cubic Sr2LuIn (Fm-3m, No. 225) by PET-OMat-S (machine-learned potential) -> enthalpy of formation 0.00 eV atom⁻¹